Simulation summary

| crystal | space group | case | theory | remark | result |
|---|---|---|---|---|---|
| rhombohedral MgAg3Ga3 | #148 | V_Ag^0, supercell size: 28 atoms | HSE06 | - | near-Fermi-level density of states (DOS, window half-width ≈ 0.4 eV) 0.230 states/eV per atom |
| trigonal LaScNi2Ga2 | #164 | - | HSE03 | - | near-Fermi-level density of states (DOS, window half-width ≈ 0.4 eV) 0.688 states/eV per atom |
| tetragonal Y8Ge5Te | #82 | Bi_Ge (site 1 of 2), 1 out of 10 | TM | - | near-Fermi-level density of states (DOS, window half-width ≈ 0.4 eV) 0.726 states/eV per atom |
| Au4In4Sn3Sb | P1 | neutral Sb-on-In antisite (next to 4 Au, 3 In and 3 Sn), 36-atom cell | HSE06 | - | near-Fermi-level density of states (DOS, window half-width ≈ 0.4 eV) 0.342 states/eV per atom |
| trigonal La9In3N2 | #164 | Pb_In (site 2 of 2), 1 out of 6 | HSE06 | - | near-Fermi-level density of states (DOS, window half-width ≈ 0.4 eV) 0.613 states/eV per atom |
| tetragonal HfZr4Ag | #123 | V_Zr^0 (next to 4 Ag and 8 Zr), supercell size: 24 atoms | TM | - | near-Fermi-level density of states (DOS, window half-width ≈ 0.4 eV) 1.194 states/eV per atom |
| trigonal Ba3Ta2TiO9 | #164 | - | r2SCAN+D3(BJ) | - | near-Fermi-level density of states (DOS, window half-width ≈ 0.4 eV) 0.248 states/eV per atom |
| monoclinic CaY3Ni8 | #8 | - | r2SCAN+rVV10 | - | near-Fermi-level density of states (DOS, window half-width ≈ 0.4 eV) 0.761 states/eV per atom |
| rhombohedral TiCoSi4 | #166 | - | optPBE-vdW | - | near-Fermi-level density of states (DOS, window half-width ≈ 0.4 eV) 0.344 states/eV per atom |
| Ca2IrCuN | P4/mmm | Sn substituting for Ir, 1 in 6 | HSE06 | - | near-Fermi-level density of states (DOS, window half-width ≈ 0.4 eV) 0.271 states/eV per atom |
| Mg3HfIn4 | C2/m | Zn substituting for In, 1 in 16 | vdW-DF-cx | - | near-Fermi-level density of states (DOS, window half-width ≈ 0.4 eV) 0.449 states/eV per atom |
| α-Ti | #194 | Sr_Ti, doped with 5.56% strontium | PBEsol | - | near-Fermi-level density of states (DOS, window half-width ≈ 0.4 eV) 1.309 states/eV per atom |
| hexagonal Mg3Pd2Ag3 | #189 | V_Ag^0, supercell size: 24 atoms | r2SCAN | - | near-Fermi-level density of states (DOS, window half-width ≈ 0.4 eV) 0.309 states/eV per atom |
| tetragonal WOI3 | #136 | - | rVV10 | - | near-Fermi-level density of states (DOS, window half-width ≈ 0.4 eV) 0.678 states/eV per atom |
| Ti6N | C2/m | W substituting for Ti, 1 in 24 | PBEsol | - | near-Fermi-level density of states (DOS, window half-width ≈ 0.4 eV) 0.956 states/eV per atom |
| Zr2Ni12Si7 | P-3 | Ge substituting for Si (6-fold site), 1 in 14 | r2SCAN+SOC | - | near-Fermi-level density of states (DOS, window half-width ≈ 0.4 eV) 0.507 states/eV per atom |
| triclinic Hf2NbSe3Te3 | #1 | - | r2SCAN+D3(BJ) | - | near-Fermi-level density of states (DOS, window half-width ≈ 0.4 eV) 0.415 states/eV per atom |
| IrRh7 | Fm-3m | Ni substituting for Ir, 1 in 4 | LDA | - | near-Fermi-level density of states (DOS, window half-width ≈ 0.4 eV) 1.307 states/eV per atom |
| trigonal Pt2Al3 | #164 | Co_Al (6-fold site), 1 out of 18 | HSE06 | - | near-Fermi-level density of states (DOS, window half-width ≈ 0.4 eV) 0.183 states/eV per atom; degree of spin polarisation around EF -2.89 %; total spin moment per cell 2.491 Bohr magnetons; maximum local spin moment 2.269 Bohr magnetons |
| orthorhombic NbMoAg2Al4 | #25 | V_Al^0 (site 4 of 4), supercell size: 32 atoms | PBEsol | - | near-Fermi-level density of states (DOS, window half-width ≈ 0.4 eV) 0.732 states/eV per atom |
| B2 VRu | Pm-3m | Lu substituting for V, 25% Lu | HSE06 | - | near-Fermi-level density of states (DOS, window half-width ≈ 0.4 eV) 0.474 states/eV per atom |
| tetragonal FeAlSi | #107 | Zn_Al, 1 out of 9 | HSE06 | - | near-Fermi-level density of states (DOS, window half-width ≈ 0.4 eV) 0.104 states/eV per atom; degree of spin polarisation around EF 99.46 %; total spin moment per cell 8 Bohr magnetons; maximum local spin moment 1.379 Bohr magnetons |
| Fe5Co3B4 | Cm | Zn substituting for Fe (site 4 of 5), 1 in 15 | r2SCAN | - | near-Fermi-level density of states (DOS, window half-width ≈ 0.4 eV) 0.501 states/eV per atom; degree of spin polarisation around EF -50.88 %; total spin moment per cell 44.01 Bohr magnetons; maximum local spin moment 2.674 Bohr magnetons |
| rhombohedral Cu4BiP10 | #160 | - | PBEsol | - | near-Fermi-level density of states (DOS, window half-width ≈ 0.4 eV) 0.156 states/eV per atom |
| monoclinic HfTi3C2Si2 | #6 | V_C^0 (next to 1 Hf and 5 Ti), supercell size: 32 atoms | rev-vdW-DF2 | - | near-Fermi-level density of states (DOS, window half-width ≈ 0.4 eV) 0.532 states/eV per atom |
| CaMgYZn | F-43m | Al substituting for Zn, 1 in 8 | HSE06 | - | near-Fermi-level density of states (DOS, window half-width ≈ 0.4 eV) 0.543 states/eV per atom |
| tetragonal La2Rh4ZnGa3 | #115 | - | r2SCAN | - | near-Fermi-level density of states (DOS, window half-width ≈ 0.4 eV) 0.464 states/eV per atom |
| cubic ZrIrCo4 | #216 | Co_Ir^0, supercell size: 24 atoms | HSE06 | - | near-Fermi-level density of states (DOS, window half-width ≈ 0.4 eV) 0.472 states/eV per atom; degree of spin polarisation around EF -12.86 %; total spin moment per cell 31.8 Bohr magnetons; maximum local spin moment 2.077 Bohr magnetons |
| cubic Ti6AlGaC | #216 | - | PBEsol | - | near-Fermi-level density of states (DOS, window half-width ≈ 0.4 eV) 1.070 states/eV per atom; degree of spin polarisation around EF -3.63 %; maximum local spin moment 0.154 Bohr magnetons; mixing energy relative to Ti6Ga2C and Ti6Al2C in the Fm-3m structure 1.313 meV atom⁻¹ |
| hexagonal Mg4Pd2GaAl | #187 | - | PBEsol | doubtful | near-Fermi-level density of states (DOS, window half-width ≈ 0.4 eV) 0.280 states/eV per atom |
| trigonal Zr3IrGa5 | #157 | Sn_Ga (12-fold site), 1 out of 15 | r2SCAN+SOC | - | near-Fermi-level density of states (DOS, window half-width ≈ 0.4 eV) 0.457 states/eV per atom |
| tetragonal RhGa4Al | #140 | - | r2SCAN | - | near-Fermi-level density of states (DOS, window half-width ≈ 0.4 eV) 0.343 states/eV per atom; GH 30.03 GPa; Young's modulus (Voigt–Reuss–Hill average) 82.12 GPa; C11 152.7 GPa; C12 53.93 GPa; C13 82.03 GPa |